Simulation summary

formula & system & theory & remark & result \\
\hline
tetragonal (P42/nmc) Hf0.75Zr0.25O2 with Gd on 12.5% of the cation sites and compensating vacancies on 3.12% of the O sites & stress-free, one quasi-random Hf21Zr7Gd4O62 cell & r2SCAN+rVV10 & nearer to cubic than to tetragonal & average QTAIM atomic charge of Gd 2.22 e; average QTAIM atomic charge of Hf 2.73 e; average QTAIM atomic charge of Zr 2.69 e; average QTAIM atomic charge of O -1.37 e \\
Gd-doped polar orthorhombic ZrO2 (Pca2₁) with Gd on 12.5% of cation sites and charge-compensating vacancies on 3.12% of O sites & (001) thin film under +2% biaxial strain, one quasirandom Zr28Gd4O62 supercell & r2SCAN+rVV10 & a more distorted form of the stress-free polar phase is lower & average QTAIM atomic charge of Gd 2.22 e; average QTAIM atomic charge of Zr 2.68 e; average QTAIM atomic charge of O -1.35 e \\